Crystal	Space group	Method	Result
C6HfPbSi2Ti8	P3m1	r²SCAN	energy of formation -0.87 eV/atom
AgGaTe2	I-42d	DD-RSH-CAM with spin-orbit coupling	calculated excess of the least direct gap over the band gap by DD-RSH-CAM 0.00 eV
BaBe2N2	I4/mcm	HSE06	calculated least direct gap 2.38 eV
N3NbSnSr	P21/m	r²SCAN	density 5.44 g/cm³; energy above competing phases 148 meV/atom; cohesive energy 5.05 eV/atom
AlCrV2	F-43m	r²SCAN	net moment 0.25 μB/atom
As3BaCu5	Cmcm	r²SCAN	bulk modulus 91 GPa
GePdS6Sb2	C2	r2SCAN+rVV10	energy of formation -0.26 eV/atom
Mo5Na3O24Os3	R3	r2SCAN+U	volume 12.3 Å³/atom